Relaxed structures from a DFT study of interstitial O at the Ga core of the 90° Shockley partial in GaAs (F-43m)

They can include metastable forms and reference structures, such as a clean host or a free molecule. Learned potentials proposed many of the starting structures, and made any amorphous part.

The defect in the dipole's cell (As288Ga288O), relaxed in r2SCAN:
577
Lattice="19.6274 -19.6999 0.0151 21.968 19.6999 -0.0305 0 0 16.0337" pbc="T T T"
As 20.42 -16.826 0.011
Ga 22.711 -15.997 0.012
As 15.677 -13.526 0.012
As 22.617 -13.54 0.008
Ga 17.999 -12.706 0.012
As 10.982 -10.241 0.023
As 17.969 -10.246 0.008
Ga 20.289 -9.433 0.006
As 20.327 -6.974 0.004
As 27.201 -6.993 -0.002
Ga 22.644 -6.151 0.001
Ga 29.504 -6.207 0.017
Ga 8.586 -6.106 0.022
Ga 15.706 -6.132 0.001
As 8.508 -3.654 0.021
As 22.772 -3.691 -0.002
As 29.563 -3.748 0.011
Ga 3.799 -2.864 0.015
Ga 18.207 -2.861 -0.002
As 18.577 -0.42 0.001
Ga 1.09 0.414 0.024
Ga 7.749 0.388 0.045
As 35.442 2.829 0.004
As 21.157 2.873 -0.007
Ga 16.653 3.74 -0.01
Ga 23.484 3.711 -0.009
Ga 37.752 3.715 -0.011
As 30.605 6.113 0.031
As 16.715 6.175 0
As 23.588 6.165 -0.004
Ga 19.008 6.986 -0.006
Ga 25.916 6.98 0.001
Ga 32.94 6.969 0.001
As 12.129 9.394 -0.014
As 19.021 9.432 0.001
As 25.947 9.44 -0.001
Ga 14.424 10.193 0.024
Ga 21.318 10.262 -0.007
Ga 28.272 10.266 0.012
As 21.275 12.717 -0.01
As 28.241 12.727 -0.004
Ga 16.683 13.457 -0.01
Ga 23.577 13.543 -0.012
As 23.463 15.998 -0.021
Ga 18.842 16.797 -0.02
As 3.429 -0.414 0.079
Ga 14.306 0.577 0.116
Ga 30.59 3.627 0.085
As 14.4 12.633 0.067
Ga 31.871 -3.02 0.214
O 12.672 -0.062 0.402
As 32.428 -0.629 0.723
Ga 11.317 0.522 1.45
As 34.719 -0.618 1.742
Ga 12.175 -6.025 1.949
As 12.238 -3.542 1.857
As 28.798 -0.475 1.948
Ga 24.349 0.429 1.931
As 10.958 2.932 1.903
Ga 8.696 7.004 1.946
As 16.975 -16.814 2.013
Ga 19.28 -15.984 2.017
As 19.166 -13.531 2.013
As 26.037 -13.506 1.991
Ga 14.471 -12.736 2.017
Ga 21.472 -12.714 2.01
As 14.466 -10.253 2.011
As 21.438 -10.259 2.007
As 28.303 -10.264 1.988
Ga 30.613 -9.518 1.999
Ga 9.818 -9.378 2.032
Ga 16.802 -9.428 2.014
Ga 23.74 -9.434 2.006
As 30.604 -7.089 2.006
As 16.843 -6.96 2.018
As 23.77 -6.981 2.003
As 9.827 -6.887 2.018
Ga 19.181 -6.15 2.01
Ga 26.075 -6.176 1.999
As 5.014 -3.669 2.028
As 19.317 -3.69 2.014
As 26.171 -3.718 1.996
Ga 35.103 -3.038 2.007
Ga 21.654 -2.856 2
Ga 28.474 -2.933 2.011
Ga 14.682 -2.788 1.968
As 22.001 -0.409 1.985
Ga 39.261 0.432 1.973
As 4.222 2.871 2.003
As 17.733 2.87 2.001
As 24.648 2.876 1.986
Ga 34.154 3.581 2.009
Ga 20.034 3.702 2
Ga 27.017 3.675 1.997
Ga 6.476 3.754 1.964
Ga 13.218 3.775 1.973
As 27.093 6.144 2
As 34.101 6.082 1.996
As 13.265 6.203 1.992
As 20.134 6.155 2.001
Ga 15.568 6.966 2.004
Ga 22.44 6.989 2.001
Ga 29.44 6.952 2.041
As 15.576 9.404 2.022
As 22.471 9.446 2
As 29.464 9.439 2.015
Ga 17.865 10.231 2.006
Ga 24.785 10.273 2.001
As 17.826 12.68 2.006
As 24.755 12.733 1.996
Ga 20.11 13.519 1.996
Ga 27.073 13.571 2.002
As 19.996 15.973 1.984
Ga 22.275 16.815 1.982
As 21.944 19.271 1.988
Ga 32.888 -6.31 2.113
Ga 7.335 -2.792 2.06
As 15.3 -0.399 2.095
Ga 4.612 0.42 2.083
Ga 17.576 0.413 2.058
As 31.71 2.776 2.137
As 32.854 -3.878 2.237
As 6.984 -0.342 2.228
Ga 31.04 0.399 2.453
As 11.736 -0.377 3.73
Ga 11.183 -2.769 3.933
As 38.066 -0.43 3.914
Ga 27.658 0.408 3.903
Ga 35.686 0.417 3.88
Ga 9.85 3.802 3.932
As 9.841 6.231 3.944
As 20.429 -16.823 4.02
Ga 22.721 -15.995 4.025
As 15.673 -13.538 4.016
As 22.613 -13.544 4.016
Ga 17.997 -12.715 4.015
Ga 24.904 -12.723 4.01
As 10.982 -10.253 4.028
As 17.971 -10.257 4.012
As 24.863 -10.277 4.007
Ga 27.159 -9.483 3.997
Ga 13.305 -9.376 4.006
Ga 20.29 -9.44 4.01
As 20.331 -6.983 4.008
As 27.159 -7.049 4.003
As 13.323 -6.887 3.985
Ga 29.468 -6.339 4.009
Ga 22.643 -6.155 4.005
Ga 15.683 -6.102 4.02
Ga 8.67 -5.997 4.03
As 29.463 -3.923 3.998
As 36.232 -3.773 4.031
As 22.769 -3.699 4
As 15.782 -3.637 4.02
As 8.689 -3.491 4.034
Ga 3.775 -2.879 4.022
Ga 18.17 -2.85 4.015
Ga 25.082 -2.875 3.996
As 3.415 -0.426 4.031
As 25.362 -0.422 3.972
Ga 1.105 0.421 4.002
Ga 14.053 0.408 4.02
Ga 20.914 0.421 4.028
As 28.156 2.832 4.024
As 14.291 2.87 3.966
As 21.167 2.874 4.001
As 35.412 2.86 3.996
As 7.567 2.998 3.991
Ga 16.591 3.68 3.998
Ga 23.496 3.706 3.994
Ga 37.749 3.704 3.979
As 16.681 6.134 4.009
As 23.601 6.167 3.999
Ga 12.136 7.001 3.995
Ga 18.981 6.958 4.003
Ga 25.93 6.992 4.001
Ga 32.942 6.954 4.009
As 12.128 9.431 4.004
As 19.009 9.41 4.005
As 25.97 9.461 4.001
Ga 14.436 10.184 4.034
Ga 21.305 10.249 4.004
Ga 28.301 10.307 4.011
As 21.266 12.704 4
As 28.303 12.79 4.001
Ga 16.684 13.476 4.018
Ga 23.567 13.531 3.997
As 23.446 15.985 3.989
Ga 18.844 16.817 3.981
As 18.578 -0.412 4.093
Ga 30.573 3.617 4.132
As 30.599 6.104 4.073
As 14.419 12.615 4.076
Ga 31.672 -3.048 4.24
Ga 8.066 0.611 4.306
As 31.162 -0.642 4.768
Ga 10.295 0.597 5.396
As 28.862 -0.624 5.76
As 34.773 -0.481 5.927
Ga 39.236 0.421 5.93
As 10.931 2.928 5.916
As 16.951 -16.822 6.018
Ga 19.264 -15.996 6.022
As 19.156 -13.54 6.022
As 26.039 -13.505 6.027
Ga 14.507 -12.695 6.02
Ga 21.465 -12.724 6.021
As 21.43 -10.269 6.017
As 28.306 -10.263 6.002
As 14.484 -10.227 6.007
Ga 30.609 -9.493 6.026
Ga 9.818 -9.385 6.032
Ga 16.817 -9.42 6.014
Ga 23.732 -9.445 6.009
As 30.603 -7.062 6.036
As 16.857 -6.962 6.007
As 23.758 -6.996 6.01
As 9.827 -6.896 6.032
Ga 19.192 -6.153 6.011
Ga 26.062 -6.207 6.009
Ga 12.177 -6.052 6.016
As 26.134 -3.76 6.007
As 4.992 -3.697 6.018
As 19.326 -3.699 6.005
As 12.232 -3.569 6.02
Ga 28.431 -3.029 5.984
Ga 21.662 -2.865 6.006
Ga 35.075 -2.946 6.017
Ga 7.3 -2.809 6.02
Ga 14.646 -2.779 6.048
As 22.017 -0.42 6.021
Ga 24.329 0.44 5.999
As 4.226 2.877 6.015
As 17.702 2.862 6.008
As 24.631 2.886 6.007
Ga 13.224 3.712 5.976
Ga 20.02 3.686 6.001
Ga 26.984 3.703 6.001
Ga 34.233 3.696 6.038
Ga 6.492 3.754 6.022
As 20.125 6.145 6.006
As 13.254 6.159 5.989
As 27.081 6.164 6.013
As 34.154 6.159 6.012
Ga 8.704 6.999 5.966
Ga 15.553 6.952 6.015
Ga 22.436 6.976 6.003
Ga 29.423 6.979 6.049
As 15.572 9.394 6.036
As 22.468 9.434 6.006
As 29.457 9.456 6.024
Ga 17.865 10.216 6.01
Ga 24.783 10.259 6.005
As 17.835 12.662 6.009
As 24.747 12.717 6
Ga 20.111 13.526 6.002
Ga 27.063 13.549 5.999
As 19.998 15.985 5.99
Ga 22.279 16.825 5.991
As 21.957 19.284 5.969
Ga 32.897 -6.298 6.09
As 6.737 -0.4 6.104
Ga 4.456 0.414 6.059
Ga 17.334 0.416 6.062
As 32.866 -3.863 6.171
As 14.932 -0.328 6.175
As 31.909 2.826 6.152
Ga 32.55 0.443 6.46
As 10.178 -0.386 7.688
Ga 10.813 -2.773 7.924
As 25.535 -0.424 7.932
Ga 27.92 0.419 7.895
Ga 35.922 0.393 7.883
Ga 9.866 3.772 7.936
As 20.423 -16.824 8.028
Ga 22.715 -15.996 8.028
As 15.676 -13.526 8.028
As 22.618 -13.539 8.025
Ga 17.999 -12.708 8.027
Ga 24.901 -12.68 8.017
As 10.981 -10.244 8.041
As 17.97 -10.25 8.022
As 24.876 -10.237 8.016
Ga 13.316 -9.41 8.019
Ga 20.29 -9.436 8.021
Ga 27.181 -9.441 8.005
As 20.33 -6.979 8.018
As 27.201 -6.993 8.015
As 13.357 -6.938 7.998
Ga 22.646 -6.155 8.016
Ga 29.505 -6.208 8.033
Ga 8.594 -6.111 8.038
Ga 15.707 -6.137 8.014
As 36.222 -3.798 8.004
As 8.498 -3.655 8.04
As 15.838 -3.682 8.004
As 22.776 -3.696 8.012
As 29.563 -3.749 8.027
Ga 3.803 -2.863 8.034
Ga 18.199 -2.868 8.011
Ga 25.095 -2.865 8.006
As 18.549 -0.424 8.005
As 38.212 -0.438 7.965
Ga 1.091 0.416 8.039
Ga 20.87 0.422 7.993
As 35.44 2.83 8.021
As 7.622 2.88 8.005
As 21.151 2.871 8.008
As 28.194 2.86 7.981
As 14.359 2.995 8.006
Ga 16.642 3.745 8.011
Ga 23.481 3.71 8.008
Ga 37.75 3.716 8.005
As 30.605 6.112 8.048
As 9.836 6.204 7.966
As 16.711 6.18 8.019
As 23.586 6.164 8.013
Ga 12.135 6.976 7.992
Ga 19.004 6.988 8.012
Ga 25.915 6.98 8.018
Ga 32.94 6.967 8.018
As 12.131 9.406 8.002
As 19.022 9.434 8.018
As 25.947 9.44 8.016
Ga 14.427 10.198 8.041
Ga 21.318 10.263 8.01
Ga 28.273 10.266 8.029
As 21.276 12.718 8.007
As 28.244 12.73 8.013
Ga 16.683 13.46 8.006
Ga 23.579 13.544 8.005
As 23.466 15.999 7.996
Ga 18.842 16.797 7.996
As 3.432 -0.414 8.096
Ga 7.884 0.398 8.093
Ga 30.591 3.626 8.102
As 14.401 12.638 8.084
Ga 31.871 -3.02 8.231
Ga 13.882 0.61 8.27
As 32.427 -0.629 8.74
Ga 11.647 0.607 9.351
As 34.718 -0.617 9.759
As 12.245 -3.557 9.878
Ga 24.358 0.428 9.936
As 10.969 2.933 9.919
As 16.973 -16.813 10.028
Ga 19.278 -15.982 10.032
As 19.165 -13.53 10.029
As 26.039 -13.505 10.006
Ga 14.471 -12.737 10.036
Ga 21.471 -12.714 10.026
As 14.466 -10.255 10.031
As 21.438 -10.259 10.023
As 28.303 -10.26 10.006
Ga 30.613 -9.515 10.017
Ga 9.819 -9.378 10.05
Ga 16.804 -9.434 10.028
Ga 23.74 -9.434 10.022
As 30.604 -7.087 10.024
As 16.847 -6.969 10.028
As 23.771 -6.982 10.021
As 9.829 -6.887 10.038
Ga 19.184 -6.157 10.023
Ga 26.076 -6.177 10.017
Ga 12.181 -6.04 9.967
As 5.018 -3.667 10.047
As 19.322 -3.698 10.021
As 26.172 -3.719 10.013
Ga 35.103 -3.037 10.024
Ga 21.658 -2.86 10.011
Ga 28.475 -2.934 10.029
Ga 14.694 -2.808 9.988
As 28.8 -0.476 9.965
As 15.224 -0.399 10.046
As 22.013 -0.413 9.978
Ga 17.517 0.41 10.035
Ga 39.255 0.433 9.985
As 4.228 2.874 10.018
As 17.725 2.867 10.014
As 24.65 2.876 9.999
Ga 34.154 3.58 10.026
Ga 20.028 3.698 10.015
Ga 27.019 3.676 10.012
Ga 6.483 3.755 9.98
Ga 13.212 3.819 9.982
As 27.094 6.145 10.016
As 34.101 6.081 10.013
As 13.27 6.236 10.016
As 20.131 6.153 10.017
Ga 8.698 7.009 9.965
Ga 15.574 6.979 10.024
Ga 22.438 6.988 10.017
As 15.58 9.415 10.04
As 22.472 9.446 10.017
As 29.465 9.439 10.033
Ga 17.868 10.237 10.023
Ga 24.786 10.274 10.018
As 17.827 12.684 10.022
As 24.758 12.734 10.013
Ga 20.111 13.521 10.012
Ga 27.076 13.573 10.021
As 19.996 15.974 10
Ga 22.275 16.815 9.998
As 21.935 19.271 9.996
Ga 32.889 -6.308 10.13
Ga 7.34 -2.787 10.089
Ga 4.626 0.424 10.086
Ga 29.44 6.953 10.058
As 7.006 -0.337 10.232
As 31.711 2.775 10.155
As 32.853 -3.877 10.255
Ga 31.04 0.399 10.472
As 11.764 -0.344 11.697
Ga 11.202 -2.736 11.942
As 38.065 -0.43 11.931
Ga 27.657 0.408 11.918
Ga 35.685 0.417 11.897
Ga 9.85 3.798 11.945
As 20.426 -16.822 12.034
Ga 22.718 -15.992 12.037
As 15.673 -13.538 12.034
As 22.611 -13.542 12.031
Ga 17.997 -12.715 12.032
Ga 24.902 -12.721 12.023
As 10.982 -10.252 12.046
As 17.971 -10.256 12.03
As 24.862 -10.275 12.024
Ga 27.158 -9.482 12.016
Ga 13.305 -9.374 12.027
Ga 20.29 -9.44 12.028
As 20.33 -6.983 12.025
As 27.158 -7.048 12.022
As 13.324 -6.884 12.009
Ga 29.467 -6.339 12.028
Ga 22.643 -6.154 12.022
Ga 15.689 -6.116 12.028
As 29.463 -3.922 12.017
As 36.231 -3.772 12.048
As 15.799 -3.656 12.027
As 22.768 -3.698 12.016
Ga 3.772 -2.879 12.037
Ga 18.183 -2.859 12.022
Ga 25.082 -2.874 12.012
As 3.4 -0.427 12.02
As 18.611 -0.422 12.036
As 25.361 -0.421 11.986
Ga 1.094 0.422 12.004
Ga 14.083 0.401 12.034
Ga 20.935 0.421 12.012
As 28.156 2.832 12.04
As 14.295 2.87 11.966
As 21.173 2.875 12.012
As 35.412 2.86 12.014
As 7.564 3.001 12.008
Ga 16.592 3.681 12.013
Ga 23.5 3.708 12.007
Ga 37.749 3.704 11.996
As 16.684 6.135 12.025
As 9.841 6.23 11.96
As 23.603 6.169 12.014
Ga 12.133 7.009 12.019
Ga 18.983 6.959 12.02
Ga 25.932 6.994 12.017
Ga 32.942 6.954 12.027
As 12.127 9.437 12.026
As 19.01 9.411 12.022
As 25.972 9.463 12.018
Ga 21.306 10.249 12.021
Ga 28.303 10.31 12.028
As 21.266 12.704 12.016
As 28.307 12.794 12.019
Ga 16.684 13.477 12.035
Ga 23.566 13.531 12.014
As 23.444 15.984 12.004
Ga 18.844 16.817 11.997
Ga 8.675 -5.987 12.05
As 8.7 -3.479 12.056
Ga 30.574 3.618 12.149
As 30.599 6.104 12.09
Ga 14.436 10.187 12.053
As 14.419 12.616 12.094
Ga 31.671 -3.047 12.259
Ga 8.06 0.61 12.31
As 31.16 -0.641 12.787
Ga 10.286 0.599 13.389
As 28.859 -0.623 13.778
As 34.774 -0.481 13.945
Ga 39.238 0.42 13.946
As 10.928 2.921 13.928
As 16.951 -16.823 14.034
Ga 19.264 -15.995 14.038
As 19.156 -13.54 14.04
As 26.034 -13.503 14.041
Ga 14.508 -12.693 14.038
Ga 21.465 -12.723 14.038
As 21.429 -10.267 14.035
As 28.305 -10.266 14.02
As 14.484 -10.225 14.026
Ga 30.607 -9.493 14.047
Ga 9.821 -9.377 14.049
Ga 16.817 -9.418 14.033
Ga 23.731 -9.444 14.027
As 16.856 -6.959 14.026
As 23.756 -6.994 14.028
Ga 19.191 -6.151 14.028
Ga 26.06 -6.205 14.027
Ga 12.177 -6.022 14.035
As 26.131 -3.758 14.026
As 4.989 -3.7 14.034
As 19.328 -3.695 14.023
As 12.244 -3.528 14.037
Ga 28.429 -3.028 14.001
Ga 21.664 -2.861 14.022
Ga 35.075 -2.946 14.035
Ga 7.295 -2.808 14.041
As 22.012 -0.415 14.028
Ga 17.474 0.413 14.023
Ga 24.326 0.441 14.012
As 4.215 2.879 14.028
As 17.724 2.866 14.016
As 24.631 2.887 14.022
Ga 13.221 3.698 13.971
Ga 20.034 3.694 14.015
Ga 26.985 3.704 14.017
Ga 6.481 3.758 14.034
As 13.254 6.149 14.005
As 20.132 6.15 14.021
As 27.083 6.165 14.03
As 34.154 6.159 14.03
Ga 15.552 6.948 14.031
Ga 8.702 6.994 13.982
Ga 22.441 6.979 14.019
As 22.47 9.436 14.022
As 29.46 9.459 14.041
Ga 17.865 10.214 14.027
Ga 24.783 10.259 14.022
As 17.834 12.661 14.026
As 24.746 12.717 14.016
Ga 20.111 13.526 14.018
Ga 27.06 13.548 14.016
As 19.997 15.984 14.006
Ga 22.278 16.825 14.007
As 21.96 19.285 13.983
As 30.602 -7.062 14.055
As 9.831 -6.885 14.052
Ga 32.896 -6.298 14.109
Ga 14.678 -2.796 14.056
As 6.676 -0.407 14.07
As 15.142 -0.373 14.071
Ga 4.413 0.415 14.052
Ga 34.233 3.696 14.056
Ga 29.425 6.982 14.066
As 15.571 9.391 14.053
As 32.866 -3.863 14.189
As 31.909 2.827 14.169
Ga 32.55 0.444 14.478
As 9.996 -0.393 15.669
Ga 10.82 -2.714 15.939
Ga 27.912 0.42 15.913
Ga 35.925 0.393 15.901
Ga 9.85 3.752 15.944
Ga 24.899 -12.68 16.035
As 24.875 -10.237 16.033
Ga 13.315 -9.401 16.035
Ga 27.18 -9.442 16.022
As 13.354 -6.926 16.015
As 36.223 -3.8 16.021
As 15.845 -3.675 16.03
Ga 25.091 -2.862 16.025
As 25.523 -0.42 15.953
As 38.217 -0.438 15.984
Ga 20.889 0.423 16.018
As 7.596 2.876 16.016
As 28.192 2.861 15.999
As 14.363 2.995 16.009
As 9.829 6.19 15.981
Ga 12.13 6.96 16.007
